{"formula": "NbOSe", "case": "2D slab", "xc": "PBE", "density of states within about 0.2 eV of the Fermi level [states/eV per atom]": 1.209}
{"formula": "VFeS2F2", "sg": "#25", "case": "under an applied pressure of 8 GPa", "xc": "LDA", "remark": "doubtful", "density of states within about 0.2 eV of the Fermi level [states/eV per atom]": 0.503}
{"formula": "Cu2CoSn", "sg": "Fm-3m", "xc": "optB86b-vdW", "net magnetic moment [μB per atom]": 0.21}
{"formula": "PbSi3C3Sn", "sg": "#156", "xc": "LDA", "remark": "doubtful: it includes the strain energy of another functional's geometry", "formation energy [eV per atom]": 0.00}
{"formula": "W2PtGe5", "sg": "P4/mmm", "xc": "r2SCAN", "density of states within about 0.2 eV of the Fermi level [states/eV per atom]": 0.704}
{"formula": "LuIn3", "sg": "#221", "xc": "PBEsol", "remark": "doubtful", "mean Fermi velocity [10⁵ m/s]": 7.258}
{"formula": "willemite-II silicon nitride", "case": "uniaxial [111] strain of +2%", "xc": "GFN1-xTB (tight binding)", "energy relative to the unstrained cell [meV/atom]": 4.150, "uniaxial stress, positive in tension [GPa]": 6.373}
{"formula": "Mo3RuNi2Si3", "sg": "#156", "case": "-0.5% biaxial strain parallel to (0001)", "xc": "PBE", "volume [Å³ per atom]": 15.1}
{"formula": "bcc iron", "xc": "PBEsol", "density of states within about 0.2 eV of the Fermi level [states/eV per atom]": 0.918, "mean Fermi velocity [10⁵ m/s]": 4.103, "spin polarisation near the Fermi level [%]": 47.83, "largest spin moment on one atom [μB]": 2.185, "experiment": "ordered moment 2.2 μB (for Fe, polarized neutron diffraction)"}
{"formula": "PbMgFeH6", "sg": "F-43m", "case": "at 8 GPa", "xc": "r2SCAN", "calculated band gap [eV]": 0.90}
{"formula": "HfSnSSe3", "case": "2D slab, biaxial in-plane strain ε = -1.5%", "xc": "PBEsol", "work function [eV]": 5.69}
{"formula": "TiSeTe", "case": "2D slab", "xc": "optB88-vdW", "density of states within about 0.2 eV of the Fermi level [states/eV per atom]": 0.396}